compound & theory & remark & result \\
\hline
amorphous Si$_{0.68}$Al$_{0.19}$Zr$_{0.13}$O$_{0.59}$N$_{0.88}$ & r²SCAN with HSE06's shift & a learned potential made the glass & computed optical band gap (Tauc) 3.76 eV; real part of the refractive index at 633 nm 1.950 \\
amorphous Si15Te85 & a learned potential & - & ρ 5.134 g/cm^3; atomic number density 27.44 atoms/nm³; average coordination number 2.518 \\
amorphous Hf55Lu40Si5 oxynitride with 50% N & r2SCAN & a learned potential made the glass & static dielectric constant 20.3 \\
amorphous Si–C–H (20 at.% Si, 40 at.% C and 40 at.% H, 2.395 g/cc) & r²SCAN+rVV10 & a learned potential made the glass & Young's modulus 185 GPa; average bond length d$_{avg}$ 1.795 Å; energy of formation ΔE$_{f}$ 0.0827 eV/atom; pressure (−Tr(σ)/3) 11 GPa \\
amorphous Ga26Zn26Al24Sn24 oxide & r²SCAN with HSE06's shift & a learned potential made the glass & real part of the refractive index at 633 nm 1.913 \\
amorphous Si$_{0.66}$Al$_{0.34}$O$_{1.01}$N$_{0.55}$ & r²SCAN with HSE06's shift & a learned potential made the glass & computed optical band gap (Tauc) 5.42 eV; real part of the refractive index at 633 nm 1.728 \\
amorphous Si63B37 oxynitride with 27% N & r2SCAN & a learned potential made the glass & static dielectric constant 4.35 \\
amorphous Co$_{0.4}$Fe$_{0.4}$Hf$_{0.2}$ & r2SCAN & a learned potential made the glass & ρ 10.19 g/cm^3; average coordination number 12.6; average bond length d$_{avg}$ 2.666 Å; energy of formation ΔE$_{f}$ -0.0402 eV/atom \\
amorphous As$_{0.5}$Sb$_{0.2}$Se$_{0.3}$ & r2SCAN & a learned potential made the glass & static dielectric constant 20.9 \\
amorphous Zn52Ge28W20 oxide & r²SCAN+rVV10 & a learned potential made the glass & ρ 5.584 g/cm^3; Young's modulus 65.8 GPa; cation coordination number (mean) 4.49; average bond length d$_{avg}$ 1.897 Å; energy of formation ΔE$_{f}$ -1.84 eV/atom \\
amorphous Ca70Ti20Zr10 & r2SCAN & a learned potential made the glass & ρ 2.158 g/cm^3; average coordination number 12.1; average bond length d$_{avg}$ 3.664 Å; energy of formation ΔE$_{f}$ 0.205 eV/atom \\
amorphous Se$_{74}$Sb$_{20}$S$_{6}$ & r2SCAN & a learned potential made the glass & static dielectric constant 15.6 \\
amorphous Bi$_{2}$O$_{3}$-TeO$_{2}$ (43.9 mol% Bi$_{2}$O$_{3}$, balance TeO$_{2}$) & r²SCAN+rVV10 & a learned potential made the glass & ρ 7.395 g/cm^3; Young's modulus 42.7 GPa; cation coordination number (mean) 4.90; average bond length d$_{avg}$ 2.221 Å; energy of formation ΔE$_{f}$ -1.25 eV/atom \\
amorphous Si49C33N18 at 2.359 g/cm³ & r²SCAN+rVV10 & a learned potential made the glass & Young's modulus 179 GPa; average bond length d$_{avg}$ 1.894 Å; energy of formation ΔE$_{f}$ -0.0464 eV/atom; pressure (−Tr(σ)/3) -9.3 GPa \\
amorphous C90H10 at 2.359 g/cm³ & r²SCAN+rVV10 & a learned potential made the glass & Young's modulus 307 GPa; average coordination number 3.23; average bond length d$_{avg}$ 1.454 Å; energy of formation ΔE$_{f}$ 0.500 eV/atom; pressure (−Tr(σ)/3) 3.9 GPa \\
amorphous S$_{50}$Ge$_{32}$Te$_{18}$ & r2SCAN & a learned potential made the glass & static dielectric constant 9.22 \\
amorphous Si73B27 oxynitride with 71% N & r2SCAN & a learned potential made the glass & static dielectric constant 6.75 \\
amorphous As33Se37Te30 & r2SCAN & a learned potential made the glass & static dielectric constant 20.7 \\
amorphous B44Si34C22 at 2.098 g/cm³ & r²SCAN+rVV10 & a learned potential made the glass & Young's modulus 155 GPa; average bond length d$_{avg}$ 1.908 Å; energy of formation ΔE$_{f}$ 0.386 eV/atom; pressure (−Tr(σ)/3) -7.5 GPa \\
amorphous Se$_{59}$Ge$_{25}$Ga$_{11}$Si$_{5}$ & r²SCAN with HSE06's shift & a learned potential made the glass; this method failed a lab check: Tauc gap, between like materials & computed optical band gap (Tauc) 1.52 eV \\
amorphous B$_{0.35}$N$_{0.3}$H$_{0.35}$ (1.638 g/cc) & r²SCAN+rVV10 & a learned potential made the glass & Young's modulus 82.8 GPa; average coordination number 3.31; average bond length d$_{avg}$ 1.487 Å; energy of formation ΔE$_{f}$ -0.589 eV/atom; pressure (−Tr(σ)/3) 0.43 GPa \\
amorphous Si$_{0.54}$Y$_{0.25}$B$_{0.13}$Al$_{0.08}$O$_{1.18}$N$_{0.39}$ & r²SCAN+rVV10 & a learned potential made the glass & ρ 3.350 g/cm^3; Young's modulus 103 GPa; cation coordination number (mean) 4.49; average bond length d$_{avg}$ 1.894 Å; energy of formation ΔE$_{f}$ -2.65 eV/atom \\
amorphous Te$_{57}$Se$_{19}$Ge$_{18}$Si$_{6}$ & r²SCAN+D3 & a learned potential made the glass & per-atom formation energy -0.0210 eV/atom \\
amorphous Sb41As20Te27S12 & r²SCAN with HSE06's shift & a learned potential made the glass; this method failed a lab check: Tauc gap, between like materials & computed optical band gap (Tauc) 0.514 eV \\
amorphous Ta$_{2}$O$_{5}$-TiO$_{2}$-PbO (33.3 mol% Ta$_{2}$O$_{5}$ and 26.7 mol% PbO, balance TiO$_{2}$) & r²SCAN+rVV10 & a learned potential made the glass & ρ 7.019 g/cm^3; Young's modulus 83.6 GPa; cation coordination number (mean) 5.87; average bond length d$_{avg}$ 2.102 Å; energy of formation ΔE$_{f}$ -2.90 eV/atom \\
amorphous SiO$_{2}$-Li$_{2}$O-B$_{2}$O$_{3}$ (20 mol% Li$_{2}$O and 13.3 mol% B$_{2}$O$_{3}$, balance SiO$_{2}$) & r²SCAN+rVV10 & a learned potential made the glass & ρ 2.296 g/cm^3; Young's modulus 61.3 GPa; cation coordination number (mean) 3.78; average bond length d$_{avg}$ 1.697 Å; energy of formation ΔE$_{f}$ -2.77 eV/atom \\
amorphous Ta52Nb28Ba20 oxide & r2SCAN & a learned potential made the glass & static dielectric constant 18.1 \\
amorphous Ta50Ti43Nb7 oxide & r²SCAN with HSE06's shift & a learned potential made the glass & computed optical band gap (Tauc) 4.30 eV; real part of the refractive index at 633 nm 2.211 \\
amorphous S$_{39}$Ge$_{35}$Se$_{26}$ & r²SCAN with HSE06's shift & a learned potential made the glass & real part of the refractive index at 1550 nm 2.250 \\
amorphous S$_{50}$Sb$_{27}$Se$_{18}$Ge$_{5}$ & r²SCAN+rVV10 & a learned potential made the glass & ρ 4.001 g/cm^3; Young's modulus 20.1 GPa; average bond length d$_{avg}$ 2.451 Å; energy of formation ΔE$_{f}$ -0.142 eV/atom \\
amorphous La$_{2}$O$_{3}$-HfO$_{2}$-Bi$_{2}$O$_{3}$ (35.7 mol% La$_{2}$O$_{3}$ and 7.1 mol% Bi$_{2}$O$_{3}$, balance HfO$_{2}$) & r²SCAN+rVV10 & a learned potential made the glass & ρ 7.664 g/cm^3; Young's modulus 96.8 GPa; cation coordination number (mean) 6.35; average bond length d$_{avg}$ 2.323 Å; energy of formation ΔE$_{f}$ -3.52 eV/atom \\
amorphous Ni$_{50}$Si$_{38}$Nb$_{12}$ & r2SCAN & a learned potential made the glass & ρ 6.997 g/cm^3; average coordination number 11.8; average bond length d$_{avg}$ 2.568 Å; energy of formation ΔE$_{f}$ -0.419 eV/atom \\